Calculated properties

NbAgCo4 in F-43m
functional: HSE06
remark: doubtful
magnetization M: 0.90 Bohr magnetons per atom